| formula | space group | case | functional | remark | result |
|---|---|---|---|---|---|
| ordered Sn0.5Ge2.5C | Cm, no. 8 | P replacing C (next to 4 Ge), 1 in 8 | PBEsol | doubtful: it relaxed to a cell whose proportions differ from the given one's by over 8% | density of states within about 0.4 eV of the Fermi level 0.124 states/eV per atom |
| TaNi6Zn | P4/mmm, no. 123 | neutral Ta vacancy, 32-atom cell | WC | - | density of states within about 0.4 eV of the Fermi level 1.127 states/eV per atom; spin polarisation near the Fermi level -20.54 %; net spin moment of the cell 4.025 μB; largest spin moment on one atom 0.271 μB |
| Ba2PtInO6 | Fm-3m | N substituting for O, 1 in 24 | HSE06 | - | density of states within about 0.4 eV of the Fermi level 0.435 states/eV per atom |
| rutile VO2 | P4_2/mnm, no. 136 | Sc replacing vanadium, 1 in 8 | PBEsol | - | density of states within about 0.4 eV of the Fermi level 0.476 states/eV per atom; spin polarisation near the Fermi level 72.35 %; net spin moment of the cell 5.999 μB; largest spin moment on one atom 0.844 μB |
| Ba2RhAgN | P4/mmm, no. 123 | - | r²SCAN+rVV10 | - | density of states within about 0.4 eV of the Fermi level 0.380 states/eV per atom |
| ordered MoGe0.75Si1.25 | P4mm, no. 99 | Nb replacing Mo (site 4 of 4), 1 in 16 | HSE06 | - | density of states within about 0.4 eV of the Fermi level 0.125 states/eV per atom |
| BaFeP | P4/nmm, no. 129 | - | r2SCAN | - | density of states within about 0.4 eV of the Fermi level 0.747 states/eV per atom |
| Hf5TaC2 | P3m1, no. 156 | - | r2SCAN | - | density of states within about 0.4 eV of the Fermi level 0.692 states/eV per atom |
| Pd2Ge | P31m, no. 157 | Ni replacing Ge (site 1 of 2), 1 in 9 | OFR2 | - | density of states within about 0.4 eV of the Fermi level 0.456 states/eV per atom; spin polarisation near the Fermi level -16.51 %; net spin moment of the cell 1.432 μB; largest spin moment on one atom 0.898 μB |
| Ti2SnN | P6_3/mmc, no. 194 | - | HSE06 | - | density of states within about 0.4 eV of the Fermi level 0.478 states/eV per atom |
| La2PdPtSi2 | Pc | - | PBEsol | - | density of states within about 0.4 eV of the Fermi level 0.674 states/eV per atom; energy of mixing from LaPdSi and LaPtSi in the I41md structure -2.268 meV/atom |
| HfGaAl | P4/nmm, no. 129 | Si replacing Ga, 1 in 8 | optB88-vdW | - | density of states within about 0.4 eV of the Fermi level 0.407 states/eV per atom |
| ScZrBi | I4/mmm, no. 139 | neutral Sc vacancy, 30-atom cell | BEEF-vdW | - | density of states within about 0.4 eV of the Fermi level 0.991 states/eV per atom |
| K8Na3Tl13 | R-3m | - | HSE06 | doubtful: the average over energy may be far from the value at the Fermi level itself, and can even change the other way | density of states within about 0.4 eV of the Fermi level 0.389 states/eV per atom |
| IrAl6Si2 | P31m, no. 157 | Pt replacing Ir, 1 in 6 | r2SCAN | doubtful | density of states within about 0.4 eV of the Fermi level 0.242 states/eV per atom |
| SrMo3W3S8 | P1 | - | PBEsol | - | density of states within about 0.4 eV of the Fermi level 0.512 states/eV per atom; energy of mixing from SrMo6S8 and SrW6S8 in the R-3 structure -5.946 meV/atom |